DFT results

According to DD-RSH-CAM with spin-orbit coupling, La3Zn3Ge2SbO14 (P321) has a calculated bandgap difference (lowest direct − fundamental, DD-RSH-CAM) of 0.05 eV.
At the DD-RSH-CAM with spin-orbit coupling level, Na3Sr2TaO6 (Fddd) shows a calculated bandgap difference (lowest direct − fundamental, DD-RSH-CAM) of 0.06 eV.
According to DD-RSH-CAM with spin-orbit coupling, Zn2AsN3 (Cmc2_1) has a calculated bandgap difference (lowest direct − fundamental, DD-RSH-CAM) of 0.10 eV.
According to DD-RSH-CAM with spin-orbit coupling, BeGeN2 (Pca2_1) has a calculated bandgap difference (lowest direct − fundamental, DD-RSH-CAM) of 0.00 eV.
At the DD-RSH-CAM level, Mg3V2O8 (Cmce) shows a calculated bandgap difference (lowest direct − fundamental, DD-RSH-CAM) of 0.02 eV.
According to DD-RSH-CAM, calcite-type ScBO3 has a calculated bandgap difference (lowest direct − fundamental, DD-RSH-CAM) of 0.03 eV.
At the DD-RSH-CAM with spin-orbit coupling level, La4Mg3O9 (Cc) shows a calculated bandgap difference (lowest direct − fundamental, DD-RSH-CAM) of 0.00 eV.
According to DD-RSH-CAM with spin-orbit coupling, CdGeN2 (Pna2_1) has a calculated bandgap difference (lowest direct − fundamental, DD-RSH-CAM) of 0.00 eV.
According to DD-RSH-CAM with spin-orbit coupling, LuBi3O6 (R-3) has a calculated bandgap difference (lowest direct − fundamental, DD-RSH-CAM) of 0.04 eV.
At the DD-RSH-CAM with spin-orbit coupling level, HgCd2O3 (C2/m) shows a calculated bandgap difference (lowest direct − fundamental, DD-RSH-CAM) of 0.14 eV.
At the DD-RSH-CAM with spin-orbit coupling level, ZnTe (F-43m) shows a calculated bandgap difference (lowest direct − fundamental, DD-RSH-CAM) of 0.00 eV.
According to DD-RSH-CAM, Al5C3N (P6_3/mmc) has a calculated bandgap difference (lowest direct − fundamental, DD-RSH-CAM) of 0.77 eV.
According to DD-RSH-CAM with spin-orbit coupling, BaZnS2 (Pnma) has a calculated bandgap difference (lowest direct − fundamental, DD-RSH-CAM) of 0.00 eV.
At the DD-RSH-CAM with spin-orbit coupling level, chalcopyrite CuGaTe2 (I-42d) shows a calculated bandgap difference (lowest direct − fundamental, DD-RSH-CAM) of 0.00 eV.
According to DD-RSH-CAM with spin-orbit coupling, Cd5SeS4 (R3m) has a calculated bandgap difference (lowest direct − fundamental, DD-RSH-CAM) of 0.00 eV.
At the DD-RSH-CAM with spin-orbit coupling level, orthorhombic SrSnO3 (Pnma) shows a calculated bandgap difference (lowest direct − fundamental, DD-RSH-CAM) of 0.03 eV.
At the DD-RSH-CAM with spin-orbit coupling level, La3BiSe6 (Pnnm) shows a calculated bandgap difference (lowest direct − fundamental, DD-RSH-CAM) of 0.00 eV.
According to DD-RSH-CAM, Al17O21N3 (P1) has a calculated bandgap difference (lowest direct − fundamental, DD-RSH-CAM) of 0.02 eV.
According to DD-RSH-CAM with spin-orbit coupling, ZrSnO4 (P2/c) has a calculated bandgap difference (lowest direct − fundamental, DD-RSH-CAM) of 0.07 eV.
At the DD-RSH-CAM with spin-orbit coupling level, GeSi2O6 (C2/c) shows a calculated bandgap difference (lowest direct − fundamental, DD-RSH-CAM) of 0.16 eV.
According to DD-RSH-CAM with spin-orbit coupling, LaHfF7 (P2_1) has a calculated bandgap difference (lowest direct − fundamental, DD-RSH-CAM) of 0.01 eV.
At the DD-RSH-CAM with spin-orbit coupling level, Mg4HgS5 (R3m) shows a calculated bandgap difference (lowest direct − fundamental, DD-RSH-CAM) of 0.00 eV.
According to DD-RSH-CAM with spin-orbit coupling, Pb5Zr2Ti3O15 (Pmm2) has a calculated bandgap difference (lowest direct − fundamental, DD-RSH-CAM) of 0.53 eV.
At the DD-RSH-CAM with spin-orbit coupling level, CsY2CuS4 (Cmcm) shows a calculated bandgap difference (lowest direct − fundamental, DD-RSH-CAM) of 0.06 eV.